Computed values

We ran HSE06 on CoNiGa2 (space group P4/mmm) (remark: without LO-TO splitting) and found that its highest-frequency Γ mode without LO–TO splitting is 254 cm⁻¹.

We ran BEEF-vdW on GaSiO3 (space group P-31m) and found that its atomic volume is 12 Å^3/atom.